Calculated properties

Sc3CuAl3Si2 [P-62m], (11-21) surface; the study of adsorption in HSE06 (starting from r2SCAN's structures); CH3 adsorption energy (HSE06) -0.14 eV
Pd5Se [No. 12], (1 1 1)-oriented surface; the study of adsorption in HSE06 (starting from r2SCAN's structures) (remark: on one of two sides that nearly tie); CH3 adsorption energy (HSE06) 0.60 eV; difference in adsorption energy (C minus CH3) at the HSE06 level 1.02 eV
Y3Mg2Pd3 [No. 63], (0 2 3)-oriented surface; the study of adsorption in HSE06 (starting from r2SCAN's structures); CH3 adsorption energy (HSE06) 0.18 eV